DFT results

compound  space group  case  theory  remark  result
low-density a-InGaZnO4 model with ρ = 4.75 g·cm⁻³  -  24 Ga atoms, defect-free, quenched sample 1  r2SCAN  such values missed their lab check; a learned potential made the glass  mean size of the quadrupole coupling C_Q of ⁷¹Ga (over all) 17.3 MHz; mean size of the quadrupole coupling C_Q of ⁷¹Ga (over the 22 bonded to 4 O) 17.8 MHz
MgO  #225  PKA on the Mg sublattice, bonded to 6 O, 184-atom cell at 0 K, kicked about 3° off [100], 3° from pointing at a bonded neighbour, on a line that passes 0.1 Å from the O atom 2.1 Å ahead, one trajectory after a recoil of 117 eV  r2SCAN molecular dynamics  -  potential energy over the perfect crystal's (at 34.3 fs) 69.16 eV; potential energy over the perfect crystal's (at 51.47 fs) 65.33 eV; potential energy over the perfect crystal's (at 76.3 fs) 62.47 eV; potential energy over the perfect crystal's (at 113.99 fs) 49.09 eV; potential energy over the perfect crystal's (at 171.57 fs) 46.76 eV; potential energy over the perfect crystal's (at 257.46 fs) 36.63 eV
Pt(111)/w-Al0.67Sc0.33N(0001)/Pt(111) capacitor in short circuit  -  10 cation planes thick, ordered alloy with zigzag chains of the rarer cation, fcc Pt strained to fit the film, abrupt single-domain model  r2SCAN+rVV10  not checked against measurements  out-of-plane electric field in the film (negative if it opposes the polarization) 1.4 MV/cm
clean (100) surface of TiN  -  diethylzinc adsorbed, 1.16 nm² cell  RPBE//r2SCAN+rVV10  not checked against measurements  molecular adsorption energy (negative if bound) 0.34 eV